HISS run on Pd3Cu2Sb (space group P2/m) finished: density of states within about 0.4 eV of the Fermi level = 0.242 states/eV per atom
AM05 run on TiNb2Al2 (space group P4/mbm), neutral H interstitial defect, 30-atom cell finished: density of states within about 0.4 eV of the Fermi level = 0.694 states/eV per atom
hybrid DFT (HSE06) run on Ti2IrRh9 (space group P4/mmm), neutral Rh vacancy (site 4 of 4), 48-atom cell finished: density of states within about 0.4 eV of the Fermi level = 0.605 states/eV per atom
hybrid DFT (HSE06) run on Ni5Sb2 (space group P-1), Mn dopant on a Ni site (site 3 of 4), 1 in 20 finished: density of states within about 0.4 eV of the Fermi level = 0.362 states/eV per atom, spin polarisation near the Fermi level = -7.99 %, net spin moment of the cell = 9.451 μB, largest spin moment on one atom = 4.093 μB
DFT-PBEsol run on Ca3Mg2Al (space group Cmmm), neutral Al-site vacancy, 36-atom cell finished: density of states within about 0.4 eV of the Fermi level = 0.725 states/eV per atom
DFT-PBEsol run on BaMgZn2Ga2 (space group P-3m1), neutral Ba vacancy, 24-atom cell finished: density of states within about 0.4 eV of the Fermi level = 0.423 states/eV per atom
HISS run on VWRhPt (space group Pmmm), Re substituting for W, 1 in 8 finished: density of states within about 0.4 eV of the Fermi level = 0.359 states/eV per atom
DFT-PBEsol run on Zr5N5O2 (space group C2/m), neutral Zr vacancy (next to 4 N and 2 O), 36-atom cell (remark: doubtful: the average over energy may be far from the value at the Fermi level itself, and can even change the other way) finished: density of states within about 0.4 eV of the Fermi level = 0.150 states/eV per atom
optB88-vdW run on FePd6Zn5 (space group C2/m) finished: density of states within about 0.4 eV of the Fermi level = 0.425 states/eV per atom, spin polarisation near the Fermi level = -43.88 %, largest spin moment on one atom = 3.149 μB
hybrid DFT (HSE06) run on SrCuGaSi2 (space group I-4m2), neutral Ga vacancy, 25-atom cell finished: density of states within about 0.4 eV of the Fermi level = 0.211 states/eV per atom
DFT-PBEsol run on Cu4GaP10 (space group R3m), neutral P-site vacancy (site 4 of 4), 30-atom cell finished: density of states within about 0.4 eV of the Fermi level = 0.228 states/eV per atom
hybrid DFT (HSE06) run on AuAg2Sn (space group P4/mmm), Cu substituting for Ag, 1 in 16 finished: density of states within about 0.4 eV of the Fermi level = 0.257 states/eV per atom
r²SCAN+SOC run on ZrTi2AgN (space group P4/mmm), Hf dopant on a Zr site, 12.5% Hf finished: density of states within about 0.4 eV of the Fermi level = 0.735 states/eV per atom
DFT (LDA) run on ScNbRuRh (space group F-43m) finished: density of states within about 0.4 eV of the Fermi level = 0.821 states/eV per atom
BEEF-vdW run on La2Co3NiSi4 (space group P-4m2), neutral Co-site vacancy (site 3 of 3), 30-atom cell finished: density of states within about 0.4 eV of the Fermi level = 0.771 states/eV per atom, spin polarisation near the Fermi level = 9.26 %, net spin moment of the cell = 5.195 μB, largest spin moment on one atom = 0.719 μB
vdW-DF2 run on FeGa (space group R-3m), Ru dopant on a Fe site (site 1 of 3), 1 in 13 finished: density of states within about 0.4 eV of the Fermi level = 0.804 states/eV per atom, spin polarisation near the Fermi level = -35.36 %, largest spin moment on one atom = 2.147 μB
rVV10 run on CuBi4Te7 (space group P-3m1) finished: density of states within about 0.4 eV of the Fermi level = 0.488 states/eV per atom
r²SCAN+SOC run on Au2SnBi (space group P-6m2), Pb dopant on a Bi site, 1 in 8 finished: density of states within about 0.4 eV of the Fermi level = 0.405 states/eV per atom
r²SCAN+rVV10 run on CoPdNi2 (space group P-6m2), Fe substituting for Pd, 1 in 9 finished: density of states within about 0.4 eV of the Fermi level = 1.001 states/eV per atom, spin polarisation near the Fermi level = -69.36 %, largest spin moment on one atom = 3.364 μB
r²SCAN+SOC run on VNi (space group Pnma), Nb substituting for V (10-fold site), 1 in 16 finished: density of states within about 0.4 eV of the Fermi level = 0.959 states/eV per atom
GAM run on Ca2MgZn4Ge3 (space group P-4m2), neutral Ca-site vacancy, 30-atom cell finished: density of states within about 0.4 eV of the Fermi level = 0.274 states/eV per atom
HISS run on CoNi3Al4 (space group Cmmm) finished: density of states within about 0.4 eV of the Fermi level = 0.195 states/eV per atom, spin polarisation near the Fermi level = 4.51 %, largest spin moment on one atom = 1.542 μB
HSE06+D3(BJ) run on Hf3S4Te2 (space group P3m1), neutral Hf-site vacancy (site 3 of 3), 36-atom cell (remark: doubtful: the cell, or its vacuum, may be too small for this result) finished: density of states within about 0.4 eV of the Fermi level = 0.113 states/eV per atom
BEEF-vdW run on Ni6CuIn5 (space group P-6m2), Ga dopant on an In site (site 2 of 4), 1 in 15 finished: density of states within about 0.4 eV of the Fermi level = 0.576 states/eV per atom